First-principles data

CdZn5SeTe5 [P3m1], I substituting for Se, 1 in 4 | DFT-LDA (remark: doubtful: it includes the strain energy of another functional's geometry) | substitution energy: 1.2 eV
TiIr7 [Fm-3m], Au substituting for Ir (next to 10 Ir and 2 Ti), 1 in 28 | DFT-LDA (remark: doubtful: it includes the strain energy of another functional's geometry) | substitution energy: 1.1 eV
Sb2Se2Te [R-3m], Ta substituting for Sb, 1 in 14 | HSE (remark: doubtful: it includes the strain energy of another functional's geometry) | substitution energy: -0.1 eV
Hf2Si [I4/mcm], Rh substituting for Si, 1 in 8 | BLYP (remark: doubtful: it includes the strain energy of another functional's geometry) | substitution energy: 0.5 eV